crystal & method & remark & result \\
\hline
polar orthorhombic hafnia-type HfO2(210) with a Cd(0001) overlayer & r2SCAN+rVV10 & - & spacing 2.30 Å \\
orthorhombic GeAsSe(001) covered by tetragonal ZrSiS(001), lattice match 2 & r2SCAN+rVV10 with HSE06 band edges & this method failed a lab check: a barrier's change between two metals on one substrate & electron barrier 1.04 eV; hole barrier 1.24 eV \\
TaN(10-11) (P-62m) on top of cubic SrN2O6(100) & r2SCAN+rVV10 & - & shortest distance across 1.84 Å; interface dipole -1.22 eV \\
rhombohedral NaRhO2(0001) on top of rhombohedral GaF3(01-12) & r2SCAN+rVV10 with HSE06 band edges & - & valence offset (film less substrate) 6.18 eV; conduction offset (film less substrate) 1.67 eV \\
P6222 TaGe2(0001) on P63mc KSnAs(10-10) & r2SCAN+rVV10 & - & shortest distance across 2.36 Å; interface dipole 1.59 eV \\
cubic CoSi(100) on top of cubic LaP(100) & r2SCAN+rVV10 & - & shortest distance across 2.35 Å; interface dipole 1.07 eV \\
SiH on InSe & r2SCAN+rVV10 & - & binding energy 7.88 meV/Å²; spacing 2.74 Å; interface dipole -0.00498 eV \\
cubic Cu3VSe4(100) on top of cubic Si(110), lattice match 4 & r2SCAN+rVV10 with HSE06 band edges & - & valence offset (film less substrate) -0.450 eV; conduction offset (film less substrate) 0.130 eV \\